Calculated properties

hydroxylated hexagonal La2O3(0001), with 10.0 OH per nm², Al atom (in CH4AlO; bonded to O and C, and to 2 O of the surface) of the adsorbed product of the step O-AlMe2* + H2O → O-AlMe(OH)* + CH4 (earlier: AlMe3 monomer binds at O-H and loses Me as CH4), coverage 0.83 per nm² | r²SCAN+rVV10 (remark: one of several forms of this termination; the surface is metastable, as it has a lower form; the product may have lower forms) | internuclear distance of the aluminum-oxygen bond 1.79 Å | internuclear distance of the aluminum-carbon bond 1.97 Å | distance from Al to the nearest surface O atom 1.76 Å | length of the longest bond from aluminum to surface oxygen 1.80 Å | vertical position with respect to the top non-H surface atom prior to adsorption 0.8 Å